Calculated properties

Within r²SCAN+rVV10, Bi4SeTe5 in R-3m (-1.6% uniaxial strain along [1-100]) is found to have a unit cell dimension a of 4.300 angstrom, a unit-cell parameter c of 62.63 angstrom, a density ρ of 7.638 g/cm3, an average nearest-neighbor distance of 3.065 angstrom, a shortest Se nearest-neighbour distance of 3.091 angstrom and a longest center-to-vertex distance in the Se coordination polyhedron of 3.101 angstrom.

tetragonal Ge5Si in No. 119 was studied in hybrid DFT (HSE06), where its computed E_g equals 1.05 eV.

rhombohedral Al6GaN3As4 in No. 160 was studied in r²SCAN+SOC, where its E_f equals -0.53 eV/atom.

Within DFT (PBEsol), Pb2GaNbO6 in I4/m (remark: doubtful) is found to have a harmonic mean of the directional hole effective masses of 0.488 m_e.